crystal  symmetry  case  functional  remark  result  experiment
ordered Sn0.4Si0.6C  P3m1  -  HSE06  -  calculated electronic band gap 1.84 eV  -
ordered MoS1.5Se0.5  P3m1  uniaxially strained by -3% along [0001]  PBE+D3(BJ)  -  effective mass of electrons 0.56 m_e  -
YInGa2O6  R3  (10-10) in-plane biaxial strain of +1%  PBE  -  volume 12.1 Å³ per atom  -
YSc4In3N8  Pm  -1% biaxial strain in the (001) plane  PBEsol  -  calculated electronic band gap 1.10 eV  -
ordered Cd0.5Hg0.5Te  R3m  uniaxially strained by +4.5% along [0001]  PBEsol  -  mean ε_trans -1.228 %  -
ordered Zr0.5Ti0.5O2  I-4m2  (001) in-plane biaxial strain of -1%  PET-OMat-S (machine-learned potential)  -  volume 13.1 Å³ per atom  -
Y3BiO4Se2  Amm2  -0.5% biaxial strain in the (010) plane  PET-MAD-S 1.6 (machine-learned potential)  -  volume 17.7 Å³ per atom  -
Sb2Se3 (antimony(III) selenide)  Pnma  (100) in-plane biaxial strain of +1.5%  PBE+D3(BJ)  -  cell parameter a 11.53 Å; length of lattice vector b 4.049 Å; cell length c 11.48 Å; ρ_calc 5.955 g/cm3; average nearest-neighbor distance 2.688 Å; distance from antimony to the closest atom in its first coordination shell 2.634 Å  Sb2Se3 (Pnma): a = 11.68 Å (300 K, on the paper's own axes); unstrained Sb2Se3 (Pnma): density = 5.848 g/cm³
TaNi3  Fm-3m  -  PBEsol  -  calculated electronic band gap 0.00 eV  -
Pt6PbSb  P4/mmm  uniaxially strained by +0.75% along [110]  PBE  doubtful  near-Fermi-level density of states (DOS, window half-width ≈ 0.2 eV) 0.523 states/eV per atom  -
LiAlO2  P63/mmc  -  HSE06  -  calculated electronic band gap 5.47 eV  -
ordered Al0.5In0.5  P4/mmm  uniaxially strained by +4.5% along [001]  LDA  -  near-Fermi-level density of states (DOS, window half-width ≈ 0.2 eV) 0.444 states/eV per atom; stress along the uniaxial loading direction (positive for tension) 1.784 GPa  -
TiO2 (titanium(IV) oxide)  P3121  -  HSEsol  -  calculated electronic band gap 4.93 eV  TiO2 (anatase, I41/amd): band gap = 3.23 eV
MgGeN2  P3m1  +1% biaxial strain in the (0001) plane  PBE+D3(BJ)  -  strain energy 2.203 meV per atom; average in-plane normal stress (+ tensile, − compressive) 3.031 GPa  -
VAl  P4/mmm  -  MACE-MPA-0 (machine-learned potential)  -  elastic stiffness c11 276.7 GPa; elastic stiffness c12 36.24 GPa; elastic stiffness c13 114.3 GPa; elastic stiffness c33 280.3 GPa; elastic stiffness c44 112.5 GPa  -
CsAlBrF2  Imm2  -  PBE  -  effective mass of electrons 1.52 m_e  -